At the HSE06 level, a B–Mg defect pair (B_Si–Mg_Si) in 4H-SiC (4H phase, net charge -1, total spin 1, both on silicon k sites, approximate point group C1) (remark: such values missed their lab check; the ground state is unsure; not corrected for spin contamination) shows a spin-spin contribution to the zero-field splitting D of -2167 MHz and a magnitude of the spin-spin contribution to the fine-structure parameter E of 593 MHz. According to HSE06, a Te–vacancy defect pair (Te_P–V_Ga) in zinc-blende GaP (S = 3/2 center, net charge +1, symmetry ~C3v) (remark: such values missed their lab check; the ground state is unsure; not corrected for spin contamination) has a spin-spin contribution to the zero-field splitting D of 423 MHz and a magnitude of the spin-spin contribution to the fine-structure parameter E of 0.00 MHz. At the PBEsol on HSE06 geometries level, a substitutional Ga atom (Ga_C) in C in #227 (charge q = +1, electron spin 1, symmetry ≈ C_3v) (remark: such values missed their lab check; probably depends on the cell's size; not corrected for spin contamination) shows a spin-spin contribution to the zero-field splitting D of 919 MHz and a magnitude of the spin-spin contribution to the fine-structure parameter E of 0.00 MHz. According to r²SCAN on HSE06 geometries, a C–K defect pair (C_O–K_i) in low quartz (SiO2) (Q = +1, S = 1, ~C1) (remark: such values missed their lab check; not corrected for spin contamination) has a spin-spin contribution to the zero-field splitting D of 25066 MHz and a magnitude of the spin-spin contribution to the fine-structure parameter E of 226 MHz.